Simulation summary

4H-SiC, substitutional Cu on the Si site, at a hexagonal (h) Si lattice site, total spin moment 2 μB in the +1 charge state and 3 μB in the 0 charge state by HSE (remark: the spin is unsure) -> offset ΔQ of the potential energy curve minima for charge states +1 and 0 0.58 amu^½ Å, largest atom displacement on changing charge state, +1/0 0.04 Å
rocksalt TaC, substitutional Al on the Ta site by RPBE (remark: not checked against measurements) -> defect relaxation volume -2.6 Å3, slope of the defect formation energy versus biaxial strain in the (001) plane (tensile positive) 83 meV/%, formation energy change per unit tensile strain under [100] uniaxial stress 35 meV/%
Sn(NMe2)4 adsorbed on bare anatase TiO2(101), non-dissociative adsorption, θ = 0.52 nm⁻² by r2SCAN+rVV10 -> shortest N_ads–Ti_surf bond distance 2.27 Å, largest Δd(Sn-N) on adsorption 0.121 Å, largest Δd(C-N) on adsorption 0.032 Å, largest Δd(C-H) on adsorption -0.012 Å
amorphous In-Ga-Zn-O (In:Ga:Zn = 3:2:1), Ga atom (bonded to 4 O; to 5 O without the defect; 2.14 Å from the defect) at an O vacancy holding one H (charge +1; as H on metal; the missing O was bonded to 2 In and 2 Ga; nearest metals Ga at 2.1 Å, In at 2.2 Å, In at 2.2 Å, Ga at 2.4 Å and In at 3.5 Å) by r²SCAN (remark: not checked against measurements; a learned potential made the glass; without the cell's charged background, about 0.2 eV higher per unit of positive charge; with the core hole its sign may differ) -> initial-state Ga 1s core-level binding energy shift relative to the Ga average in the defect-free film 0.15 eV, initial-state chemical shift of the Ga 1s XPS binding energy from the same atom's defect-free value 0.24 eV